| Crystal | Case | Method | Remark | Result |
|---|---|---|---|---|
| amorphous In-Ga-Zn-O (In:Ga:Zn = 3:2:1) | O atom (neighbours Ga at 1.89 Å (which has 4 O), In at 2.06 Å (5 O), In at 2.16 Å (6 O)), defect-free quenched configuration #8, spectral broadening 1 eV, measured ZnO peak used as the energy calibration standard | LAK with a full core hole on r2SCAN geometries | such values missed their lab check; a learned potential made the glass | O K-edge XANES onset energy at σ = 0.25 Mb 531.75 eV; intensity-weighted mean energy of the O K-edge absorption (528–548 eV) 538.28 eV; 1st peak energy in O K-XANES (of 2 peaks) 534.4 eV; energy of the 2nd of 2 maxima in the oxygen K-edge X-ray absorption spectrum 537.6 eV |
| a-In2O3 | O atom (neighbours In at 2.00 Å (which has 4 O), In at 2.13 Å (6 O), In at 2.14 Å (6 O); 2.74 Å from the defect) at an O vacancy (charge +2; the missing O was bonded to 4 In; nearest metals In at 2.3 Å, In at 2.5 Å, In at 2.5 Å, In at 2.7 Å and In at 3.7 Å), broadened by 1 eV, energy scale aligned to the experimental peak of ZnO | r2SCAN with half a core hole | such values missed their lab check; a learned potential made the glass | O K-edge XANES onset energy at σ = 0.25 Mb 530.66 eV; intensity-weighted mean energy of the O K-edge absorption (528–548 eV) 538.44 eV; 1st peak energy in O K-XANES (of 6 peaks) 532.4 eV; energy of the 2nd of 6 maxima in the oxygen K-edge X-ray absorption spectrum 533.7 eV; energy position of peak 3 of 6 in the O K-edge absorption spectrum 538.9 eV; O K-edge XANES peak energy (peak 4 of 6) 540.5 eV |
| amorphous In-Ga-O with In:Ga = 2:1 | O atom (neighbours Ga at 1.80 Å (which has 4 O), Ga at 1.92 Å (5 O), In at 2.16 Å (6 O)), defect-free quenched configuration #5, spectral broadening 1 eV, measured ZnO peak used as the energy calibration standard | r2SCAN with half a core hole | such values missed their lab check; a learned potential made the glass | O K-edge XANES onset energy at σ = 0.25 Mb 532.34 eV; intensity-weighted mean energy of the O K-edge absorption (528–548 eV) 539.15 eV; 1st peak energy in O K-XANES (of 3 peaks) 534.7 eV; energy of the 2nd of 3 maxima in the oxygen K-edge X-ray absorption spectrum 540.3 eV; energy position of peak 3 of 3 in the O K-edge absorption spectrum 546.4 eV |
| amorphous In-Ga-Zn-O (In:Ga:Zn = 1:2:1) | random O atom, pristine | r2SCAN with a full core hole | such values missed their lab check; a learned potential made the glass | average O K-edge XAS onset for the 7 atoms with 2 In and 1 Ga nearest neighbors (σ_abs = 0.25 Mb, 1 eV broadening, calibrated against the measured peak of ZnO) 531.84 eV; onset energy E_onset of the O K absorption edge at 0.25 Mb (average of the 6 sites with a first coordination shell of 2 In, 1 Ga and 1 Zn, 1 eV broadening, calibrated against the measured ZnO peak) 532.14 eV; average O K-edge XAS onset for the 14 atoms with 1 In and 2 Ga nearest neighbors (σ_abs = 0.25 Mb, 1 eV broadening, calibrated against the measured peak of ZnO) 532.39 eV; onset energy E_onset of the O K absorption edge at 0.25 Mb (average of the 4 sites with a first coordination shell of 1 In, 2 Ga and 1 Zn, 1 eV broadening, calibrated against the measured ZnO peak) 532.71 eV; onset energy E_onset of the O K absorption edge at 0.25 Mb (average of the 8 sites with a first coordination shell of 1 In, 1 Ga and 1 Zn, 1 eV broadening, calibrated against the measured ZnO peak) 531.87 eV; onset energy E_onset of the O K absorption edge at 0.25 Mb (average of the 4 sites with a first coordination shell of 1 In, 1 Ga and 2 Zn, 1 eV broadening, calibrated against the measured ZnO peak) 532.34 eV |
| amorphous InGaZnO4 (cooled at 270 K/ps) | O atom (neighbours Zn at 1.85 Å (which has 3 O), In at 2.03 Å (4 O), In at 2.22 Å (6 O); 3.19 Å from the defect) at an O vacancy (charge +2; the missing O was bonded to 2 In and 1 Zn; nearest metals Zn at 2.0 Å, In at 2.0 Å, In at 2.6 Å, Ga at 3.1 Å and Ga at 3.2 Å), 1 eV broadening, energy scale calibrated to ZnO's measured peak | LAK with a full core hole on r2SCAN geometries | such values missed their lab check; a learned potential made the glass | O K-edge XANES onset energy at σ = 0.25 Mb 530.73 eV; intensity-weighted mean energy of the O K-edge absorption (528–548 eV) 538.35 eV; 1st peak energy in O K-XANES (of 3 peaks) 533.7 eV; energy of the 2nd of 3 maxima in the oxygen K-edge X-ray absorption spectrum 539.7 eV; energy position of peak 3 of 3 in the O K-edge absorption spectrum 543.5 eV |
| amorphous In-Zn-O with In:Zn = 1:1 | O atom (of a hydroxyl; neighbours In at 2.13 Å (which has 6 O), In at 2.24 Å (6 O); H at 0.975 Å; 0.98 Å from the defect) at interstitial H (charge +1; as a hydroxyl; nearest metals In at 2.6 Å, In at 2.6 Å, In at 2.8 Å, Zn at 2.9 Å and Zn at 3.1 Å), broadened by 1 eV, energy scale aligned to the experimental peak of ZnO | LAK with a full core hole on r2SCAN geometries | such values missed their lab check; a learned potential made the glass | O K-edge XANES onset energy at σ = 0.25 Mb 533.07 eV; intensity-weighted mean energy of the O K-edge absorption (528–548 eV) 538.94 eV; energy position E_max of the only O K-edge XAS maximum 537.0 eV |
| amorphous In-Zn-O with In:Zn = 5:1 | O atom (neighbours In at 2.00 Å (which has 4 O), In at 2.03 Å (5 O), In at 2.19 Å (5 O); 3.04 Å from the defect) at an O vacancy (charge +2; the missing O was bonded to 1 In and 2 Zn; nearest metals In at 2.4 Å, Zn at 2.4 Å, Zn at 2.7 Å, In at 3.6 Å and In at 3.7 Å), broadened by 1 eV, energy scale aligned to the experimental peak of ZnO | LAK with a full core hole on r2SCAN geometries | such values missed their lab check; a learned potential made the glass | O K-edge XANES onset energy at σ = 0.25 Mb 530.29 eV; intensity-weighted mean energy of the O K-edge absorption (528–548 eV) 538.25 eV; 1st peak energy in O K-XANES (of 3 peaks) 534.0 eV; energy of the 2nd of 3 maxima in the oxygen K-edge X-ray absorption spectrum 540.5 eV; energy position of peak 3 of 3 in the O K-edge absorption spectrum 545.5 eV |
| amorphous Ga-Zn-O with Ga:Zn = 5:1 | O atom (neighbours Ga at 1.89 Å (which has 4 O), Ga at 1.93 Å (4 O), Ga at 2.07 Å (4 O); 3.15 Å from the defect) at an O vacancy (charge +2; the missing O was bonded to 2 Ga and 2 Zn; nearest metals Ga at 2.2 Å, Ga at 2.4 Å, Zn at 2.5 Å, Zn at 2.8 Å and Ga at 3.4 Å), broadened by 1 eV, energy scale aligned to the experimental peak of ZnO | LAK with a full core hole on r2SCAN geometries | such values missed their lab check; a learned potential made the glass | O K-edge XANES onset energy at σ = 0.25 Mb 532.27 eV; intensity-weighted mean energy of the O K-edge absorption (528–548 eV) 538.19 eV; 1st peak energy in O K-XANES (of 3 peaks) 533.2 eV; energy of the 2nd of 3 maxima in the oxygen K-edge X-ray absorption spectrum 534.8 eV; energy position of peak 3 of 3 in the O K-edge absorption spectrum 538.1 eV |
| amorphous Ga-Zn oxide (Ga:Zn = 1:1) | O atom (of a hydroxyl; neighbours Ga at 1.88 Å (which has 4 O), Zn at 2.07 Å (5 O), Zn at 2.27 Å (5 O); H at 1.001 Å; 1.0 Å from the defect) at interstitial H (charge +1; as a hydroxyl; nearest metals Ga at 2.2 Å, Zn at 2.4 Å, Zn at 2.5 Å, Zn at 2.6 Å and Ga at 2.7 Å), 1 eV broadening, energy scale calibrated to ZnO's measured peak | r2SCAN with half a core hole | such values missed their lab check; a learned potential made the glass | O K-edge XANES onset energy at σ = 0.25 Mb 534.09 eV; intensity-weighted mean energy of the O K-edge absorption (528–548 eV) 540.22 eV; energy position E_max of the only O K-edge XAS maximum 539.5 eV |
| amorphous Ga-Zn oxide (Ga:Zn = 2:1) | O atom (neighbours Ga at 1.84 Å (which has 5 O), Ga at 1.89 Å (5 O), Zn at 1.94 Å (5 O)), defect-free, quenched sample 5, 1 eV broadening, energy scale calibrated to ZnO's measured peak | r2SCAN with a full core hole | such values missed their lab check; a learned potential made the glass | O K-edge XANES onset energy at σ = 0.25 Mb 532.59 eV; intensity-weighted mean energy of the O K-edge absorption (528–548 eV) 538.85 eV; 1st peak energy in O K-XANES (of 3 peaks) 534.6 eV; energy of the 2nd of 3 maxima in the oxygen K-edge X-ray absorption spectrum 538.2 eV; energy position of peak 3 of 3 in the O K-edge absorption spectrum 543.2 eV |
| amorphous In-Zn-O with In:Zn = 1:2 | O atom (neighbours Zn at 2.01 Å (which has 4 O), Zn at 2.04 Å (5 O), Zn at 2.09 Å (4 O), In at 2.21 Å (5 O)), defect-free quenched configuration #4, spectral broadening 1 eV, measured ZnO peak used as the energy calibration standard | r2SCAN with a full core hole | such values missed their lab check; a learned potential made the glass | O K-edge XANES onset energy at σ = 0.25 Mb 531.66 eV; intensity-weighted mean energy of the O K-edge absorption (528–548 eV) 538.11 eV; 1st peak energy in O K-XANES (of 3 peaks) 534.1 eV; energy of the 2nd of 3 maxima in the oxygen K-edge X-ray absorption spectrum 537.6 eV; energy position of peak 3 of 3 in the O K-edge absorption spectrum 541.6 eV |
| amorphous Ga-Zn-O with Ga:Zn = 1:5 | O atom (of a hydroxyl; neighbours Zn at 2.02 Å (which has 4 O), Zn at 2.11 Å (5 O), Zn at 2.12 Å (4 O); H at 0.968 Å; 0.97 Å from the defect) at interstitial H (charge +1; as a hydroxyl; nearest metals Zn at 2.3 Å, Zn at 2.4 Å, Zn at 2.5 Å, Zn at 2.7 Å and Zn at 2.7 Å), broadened by 1 eV, energy scale aligned to the experimental peak of ZnO | LAK with a full core hole on r2SCAN geometries | such values missed their lab check; a learned potential made the glass; includes a lasting rearrangement of the glass | O K-edge XANES onset energy at σ = 0.25 Mb 533.27 eV; intensity-weighted mean energy of the O K-edge absorption (528–548 eV) 539.34 eV; 1st peak energy in O K-XANES (of 2 peaks) 535.3 eV; energy of the 2nd of 2 maxima in the oxygen K-edge X-ray absorption spectrum 540.5 eV |
| amorphous In-Ga-Zn oxide (In:Ga:Zn = 2:3:1) | O atom (neighbours Ga at 1.88 Å (which has 4 O), Zn at 2.09 Å (4 O), In at 2.21 Å (5 O), Ga at 2.23 Å (5 O); 2.1 Å from the defect) at an O vacancy (charge +2; the missing O was bonded to 1 In and 2 Ga; nearest metals In at 2.0 Å, Ga at 2.3 Å, Ga at 2.5 Å, Ga at 3.5 Å and Ga at 3.7 Å), 1 eV broadening, energy scale calibrated to ZnO's measured peak | r2SCAN with a full core hole | such values missed their lab check; a learned potential made the glass; includes a lasting rearrangement of the glass | O K-edge XANES onset energy at σ = 0.25 Mb 532.43 eV; intensity-weighted mean energy of the O K-edge absorption (528–548 eV) 538.29 eV; 1st peak energy in O K-XANES (of 2 peaks) 533.9 eV; energy of the 2nd of 2 maxima in the oxygen K-edge X-ray absorption spectrum 541.7 eV |
| amorphous In-Zn-O with In:Zn = 2:1 | O atom (neighbours Zn at 1.92 Å (which has 4 O), Zn at 1.93 Å (4 O), Zn at 1.95 Å (4 O), Zn at 1.99 Å (4 O)), defect-free quenched configuration #3, spectral broadening 1 eV, measured ZnO peak used as the energy calibration standard | r2SCAN with half a core hole | such values missed their lab check; a learned potential made the glass | O K-edge XANES onset energy at σ = 0.25 Mb 532.73 eV; intensity-weighted mean energy of the O K-edge absorption (528–548 eV) 538.98 eV; energy position E_max of the only O K-edge XAS maximum 535.9 eV |
| amorphous In-Ga-Zn-O (In:Ga:Zn = 2:1:3) | mean spectrum of 8 random O atoms, defect-free quenched configuration #3, spectral broadening 1 eV, measured ZnO peak used as the energy calibration standard | r2SCAN with a full core hole | such values missed their lab check; a learned potential made the glass | O K-edge XANES onset energy at σ = 0.25 Mb 532.20 eV; intensity-weighted mean energy of the O K-edge absorption (528–548 eV) 538.59 eV; 1st peak energy in O K-XANES (of 2 peaks) 534.1 eV; energy of the 2nd of 2 maxima in the oxygen K-edge X-ray absorption spectrum 537.6 eV |
| amorphous In-Ga-Zn-O (In:Ga:Zn = 1:1:2) | O atom (neighbours Zn at 1.89 Å (which has 4 O), Zn at 1.91 Å (4 O), In at 2.03 Å (6 O)), defect-free quenched configuration #5, spectral broadening 1 eV, measured ZnO peak used as the energy calibration standard | r2SCAN with a full core hole | such values missed their lab check; a learned potential made the glass | O K-edge XANES onset energy at σ = 0.25 Mb 531.71 eV; intensity-weighted mean energy of the O K-edge absorption (528–548 eV) 538.66 eV; 1st peak energy in O K-XANES (of 5 peaks) 533.7 eV; energy of the 2nd of 5 maxima in the oxygen K-edge X-ray absorption spectrum 536.2 eV; energy position of peak 3 of 5 in the O K-edge absorption spectrum 538.3 eV; O K-edge XANES peak energy (peak 4 of 5) 540.5 eV |